Simulation summary

DFT-r2SCAN gives Mn-doped Σ13 (31-40)[0001] symmetric tilt grain boundary in hcp Ru (energetically preferred site, 0.83 nm² of boundary area per solute atom) a shortest Mn-Ru distance from the solute of 2.65 Å, a Bader charge of the Mn solute of 0.79 e, a Hirshfeld magnetic moment of the Mn solute of 3.79 μB and a Voronoi volume of the Mn solute of 16.2 Å³.